According to r2SCAN, In₂Ga₃Al₂As₇ (R3m) has an electron effective mass of 0.05 m₀.
According to HSE06, Ag₂BiGaTe₄ (I4̄) has an electron effective mass of 0.36 m₀.
At the r2SCAN level, SrCaNCl (R3̄m) shows an electron effective mass of 0.57 m₀.
According to r2SCAN, MgZnP (C2/m) has an electron effective mass of 0.37 m₀.